First-principles data

ordered AlP0.2As0.8 (space group Imm2), (100)-oriented surface, thickness t = 4.0 Å / RPBE (remark: doubtful: it includes the strain energy of another functional's geometry) / E_surf: 0.5 J/m2
silicon dioxide (space group P2_1), (100)-oriented surface, thickness t = 13.1 Å / DFT-PBE (remark: doubtful: it includes the strain energy of another functional's geometry) / E_surf: 1.7 J/m2; vs experiment: SiO2 (amorphous): mean surface energy = 0.259 J/m² (296 K, heat of solution)
Fe2CoNi (space group Pmmm), (110) surface, 8.2 Å film / DFT-PBEsol (remark: doubtful: it includes the strain energy of another functional's geometry) / E_surf: 2.8 J/m2
SnSiO4 (space group Cmmm), (010) surface, 13.0 Å film / DFT-PBE / E_surf: 1.0 J/m2